Q: What does r2SCAN+rVV10 give for amorphous B68Y32 oxide (remark: a learned potential made the glass)?
A: The longitudinal wave velocity is 5.69 km/s and the shear wave speed is 3.03 km/s.

Q: What does r2SCAN+rVV10 give for a-Si0.64B0.36O1.82 (remark: a learned potential made the glass)?
A: The longitudinal wave velocity is 5.01 km/s and the shear wave speed is 2.92 km/s.

Task: estimate the r2SCAN+rVV10 result for a-Si0.76Sr0.14Al0.05B0.05O1.81 (remark: a learned potential made the glass).
Answer: longitudinal wave velocity 5.15 km/s and shear wave speed 3.01 km/s

Task: estimate the r2SCAN+rVV10 result for amorphous Nb2O5 (remark: a learned potential made the glass; the cells have voids).
Answer: longitudinal wave velocity 4.18 km/s and shear wave speed 2.41 km/s